- reaction Ir(MeCp)(chd)* → Ir(cyclo[C(CH2)CHCHCHCH])(chd)* + H* on Ir(111) precovered with 1.2 (MeCp) per nm², 1.61 nm² cell, chd: 1,3-cyclohexadiene: harmonic transition-state theory on RPBE//rev-vdW-DF2 (remark: may be too fast, as any rise to the separated fragments isn't counted; the reactant is unbound in this method, so this means little) log10 of the forward rate constant in s⁻¹ (200 °C) 1.7, log10 of the forward rate constant in s⁻¹ (300 °C) 3.6, log10 of the forward rate constant in s⁻¹ (400 °C) 4.9
- CHCO(ads) → CHC(ads) + O(ads) on Rh(111) at an O precoverage of 6.0 nm⁻², supercell area of 1.01 nm²: harmonic transition-state theory on r2SCAN+rVV10//rev-vdW-DF2 (remark: the same calculation in rev-vdW-DF2 missed its lab check on clean surfaces' barriers; the barrier may be too high, as the path starts above the reactants' lowest state; the layer rearranges into a higher form than its reference, and a lower one may exist; the slab's lower magnetic state isn't used) log10 of the forward rate constant in s⁻¹ (200 °C) -14.2, log10 of the forward rate constant in s⁻¹ (300 °C) -9.5, log10 of the forward rate constant in s⁻¹ (400 °C) -6.3, log10 of the backward rate constant in s⁻¹ (300 °C, per site at unit coverages) -2.1
- surface step CH₂C* + O* → CHC* + OH* on the (110) face of molybdenum: harmonic transition-state theory on optB88-vdW//rev-vdW-DF2 (remark: the same calculation in rev-vdW-DF2 missed its lab check on barriers; only an estimate, as no saddle converged) log10 of the forward rate constant in s⁻¹ (200 °C, per site at unit coverages) 1.9, log10 of the forward rate constant in s⁻¹ (300 °C, per site at unit coverages) 3.8, log10 of the forward rate constant in s⁻¹ (400 °C, per site at unit coverages) 5.2, log10 of the backward rate constant in s⁻¹ (300 °C, per site at unit coverages) 6.1
- reaction Ru(acac)2(CO)2* + H* → Ru(acac)(CO)2* + Hacac* on Ru(10-15), Hacac: acetylacetone (enol), acac: acetylacetonate: harmonic transition-state theory on RPBE//rev-vdW-DF2 (remark: a lower path, on which other bonds change too, may exist; only an estimate, as no saddle converged) log10 of the forward rate constant in s⁻¹ (200 °C, per site at unit coverages) 8.6, log10 of the forward rate constant in s⁻¹ (300 °C, per site at unit coverages) 9.6, log10 of the forward rate constant in s⁻¹ (400 °C, per site at unit coverages) 10.3, log10 of the backward rate constant in s⁻¹ (300 °C, per site at unit coverages) -12.1
- reaction tmeda* → CH3N(CH2)CH2CH2N(CH3)CH3* + H* on Co/Si-terminated CoSi(100), tmeda: tetramethylethylenediamine: harmonic transition-state theory on optB88-vdW//rev-vdW-DF2 (remark: the same calculation in rev-vdW-DF2 missed its lab check on barriers) log10 of the forward rate constant in s⁻¹ (200 °C) 4.7, log10 of the forward rate constant in s⁻¹ (300 °C) 6.2, log10 of the forward rate constant in s⁻¹ (400 °C) 7.2, log10 of the backward rate constant in s⁻¹ (300 °C, per site at unit coverages) 8.2, log10 of the reaction probability per collision from the gas (300 °C) 0.0
- decomposition of adsorbed SiFCH₃ to adsorbed SiCH₃ and adsorbed F on the silicon-terminated (101̄1) face of hexagonal MoSi₂: harmonic transition-state theory on RPBE//rev-vdW-DF2 log10 of the forward rate constant in s⁻¹ (200 °C) 7.5, log10 of the forward rate constant in s⁻¹ (300 °C) 8.3, log10 of the forward rate constant in s⁻¹ (400 °C) 8.9, log10 of the backward rate constant in s⁻¹ (300 °C, per site at unit coverages) 6.8